Computed values

crystal & system & method & remark & result \\
\hline
bare ruthenium(0001) & reaction HfCp2Me2 → C12H15Hf* + H* (by C-H scission; HfCp2Me2 = bis(cyclopentadienyl)dimethylhafnium) at a full inhibitor layer of 3-hexyne (bound by hexyne → C6H9* + ½ H2; 3.2 per nm²), less one molecule per cell,, 1.57 nm² supercell, gas pressure 10 Pa & transition-state theory on r2SCAN+rVV10 & not checked against measurements; with estimated vibrations & Arrhenius activation energy of the reaction from the adsorbed state (250 °C) 1.38 eV; log10 of the prefactor of the reaction from the adsorbed state in s⁻¹ (250 °C) 10.6; log10 of the rate constant of the reaction from the adsorbed state in s⁻¹ (250 °C) -2.7; log10 of the reverse rate constant in s⁻¹ (250 °C) 7.4; log10 of the reaction probability per collision (250 °C) -15.8 \\
bare tungsten(110) & reaction Mo(C6H6)2 → C12H11Mo* + H* (by C-H scission) at a full inhibitor layer of butanethiol (bound by BuSH → C4H9S* + ½ H2; 6.1 per nm²), 1.48 nm² supercell, gas pressure 10 Pa & transition-state theory on rev-vdW-DF2//r2SCAN+rVV10 & not checked against measurements; from a constrained structure, not a true saddle; the inhibitors move aside, over an unknown barrier; with estimated vibrations & Arrhenius activation energy of the reaction from the adsorbed state (250 °C) 6.57 eV; log10 of the rate constant of the reaction from the adsorbed state in s⁻¹ (250 °C) -51.3 \\
bare copper(111) & reaction Mo(PhEt)2 → C16H19Mo* + H* (by C-H scission; Mo(PhEt)2 = bis(ethylbenzene)molybdenum), 1.48 nm² supercell, gas pressure 10 Pa & transition-state theory on optB88-vdW//r2SCAN+rVV10 & r2SCAN+rVV10 missed its lab check on sticking probabilities; a structure isn't fully relaxed; the path was followed in a higher electronic state; the saddle may be that of another motion; with estimated vibrations & log10 of the reaction probability per collision (250 °C) -5.0 \\
TiN(111), with a full layer of O in the places of the next N, and H on one O in three, carrying the product of O-H* + Ru(EtCp)(NC4H4) → O-Ru(EtCp)* + pyrrole & H2 adsorbed, 0.93 nm² supercell, gas pressure 10 Pa & transition-state theory on r2SCAN+rVV10 & not checked against measurements; the precursor's own reaction is doubtful & log10 of the equilibrium fractional coverage by the intact molecule, ignoring reactions (250 °C) -7.7 \\